DFT results

DFT (LDA) gives B20 NiSi an electronic density of states near the Fermi level (within about 0.2 eV) of 0.335 states/eV per atom.
DFT (r2SCAN) predicts that a (0 1 0)-oriented surface of YScN2 (yttrium scandium nitride) in C2/m, no. 12 (8.3 Å thin film) has an EA of 2.4 eV.